First-principles data

Crystal & Space group & Method & Remark & Residual resistivity per at.% of excess Rh (dilute limit, with Rh on Si's site as the compensating defect) [μΩ cm] \\
\hline
Rh$_{2}$Si & Pnma, #62 & r2SCAN + defect scattering theory & not checked against measurements & 57.2 \\